First-principles data

Task: estimate the HSE06+D3(BJ) result for PtSn2Nb2S10 [Cm, No. 8] (remark: doubtful).
Answer: harmonic mean of the directional hole effective masses 0.607 m0

Task: estimate the PET-OMat-S (machine-learned potential) result for Ta4Rh5 [I4/mmm, No. 139] (remark: doubtful: the cell is unstable against strain in DFT).
Answer: bulk modulus K 230 GPa

Q: What does hybrid DFT (HSE06) give for Pd6ZnSi [I4/mmm, No. 139] (remark: doubtful: it includes the strain energy of another functional's geometry)?
A: The heat of formation is -0.5 eV atom⁻¹.

Task: estimate the hybrid DFT (HSE06) result for a neutral Ir-on-W antisite in NbWIr2 [Pmmm] (32-atom cell).
Answer: DOS within ~0.4 eV of E_F 0.502 states/eV per atom

Task: estimate the DFT (r2SCAN) result for a neutral Au vacancy in MgAu2O4 [C2/c] (28-atom cell) (remark: doubtful).
Answer: calculated largest eigenvalue gap in the neighborhood of the Fermi level 0.542 eV

Task: estimate the rVV10 result for an atomically thin sheet of CrTe2I [C2/m, No. 12] (layer count 1).
Answer: heat of formation -0.2 eV atom⁻¹

Task: estimate the N12 result for CaRhSn2 [P2_1/m, No. 11].
Answer: calculated energy gap 0.0 eV

Task: estimate the DFT (PBEsol) result for MgZrCo [Cmcm, No. 63].
Answer: heat of formation -0.2 eV atom⁻¹

Task: estimate the DFT (r2SCAN) result for the (111) surface of Hf2Rh6C [Fm-3m] (18.3 Å film).
Answer: DOS within ~0.2 eV of E_F 0.817 states/eV per atom

Task: estimate the DFT (r2SCAN) result for the (001) face of Pt6Ni5Zn [Immm, No. 71] (11.4 Å thick film).
Answer: calculated energy gap 0.0 eV

Task: estimate the AM05 result for a neutral W vacancy in V6WGe [Pm-3] (32-atom cell).
Answer: DOS within ~0.4 eV of E_F 1.069 states/eV per atom

Task: estimate the DFT (r2SCAN) result for the (010) surface of Sc4STe5 [C2/m] (7.8 Å film).
Answer: ionization potential 4.9 eV